Computed values

PET-OMat-S (machine-learned potential) run on LiSc3 (Pm-3m, No. 221) finished: formation energy from the elements = 0.2 eV per atom
MACE-MPA-0+D3(BJ) (machine-learned potential) run on BaBiBrO2 (I4mm, No. 107) finished: formation energy from the elements = -2.1 eV per atom
DFT (PBEsol) run on rock-salt MgO (remark: doubtful: it includes the strain energy of another functional's geometry) finished: formation energy from the elements = -2.8 eV per atom; vs experimental value: formation enthalpy -601.6 kJ/mol (298 K, microcrystal)
DFT (PBEsol) run on Mg6O12SeTe (R-3, No. 148) finished: formation energy from the elements = -2.1 eV per atom